crystal; case; method; remark; avg. bond length (stretching bonds) [Å]
OH-terminated α-cristobalite SiO2(101) with 4.9 single Si-OH groups per nm²; "band of the antisymmetric Si-C stretch of CH3 bonded to Si (mixed with the motion of the slab's own bonds; rock of CH3 bonded to Si; 2 modes per cell) at the reacting site before the step O-SiMe3* + MoO2Cl2 → O-MoO2Cl* + SiMe3Cl (earlier: SiMe3(NMe2) binds at O-H and loses NMe2 as HNMe2), 1.6 nm² cell"; rev-vdW-DF2; -; 1.870
bare Ir(111); band of the antisymmetric C-H stretch of CH2 bonded to C and Ir (one mode per cell) at the reacting site before the step Et* + H* → C2H6 (earlier: C2H6 dissociates at a bond to H), 1.0 nm² cell; GGA-PBEsol; -; 1.103
amorphous InGaZnO4 with 6.9 OH per nm²; band of the O-H stretch of hydrogen-bonded OH bonded to two Zn (one mode per cell) at the reacting site after the step O-H* + O-WF5* → (O)2WF4* + HF (earlier: WF6 binds at O-H and loses F as HF), 1.2 nm² cell; GGA-PBEsol; "one small patch, and a learned potential made the glass; the product may have lower forms"; 0.988
clean β-Si3N4(0001) slab; "band of the antisymmetric C-H stretch of CH3 bonded to N (the 3rd highest in wavenumber of 3 such; one mode per cell) at the reacting site after the step SiMe3(NMe2) → SiMe3* + NMe2*, 1.5 nm² cell"; rev-vdW-DF2; the product may have lower forms; 1.107
OH-terminated Si(111) (one OH per surface Si atom); "band of the Si-O stretch of OH bonded to Si (mixed with the bend of OH bonded to Si; motion of the slab's own bonds; 5 modes per cell) at the reacting site after the step O-H* + HfCl4 → O-HfCl3* + HCl, 1.2 nm² cell"; rev-vdW-DF2; "an idealized termination; the product may have lower forms"; 1.675